Calculated properties

half-Heusler ScPtSb (space group F-43m), Zr substituting for Sc, 1 in 16; r2SCAN+D3(BJ)-ATM; substitution energy: 1.34 eV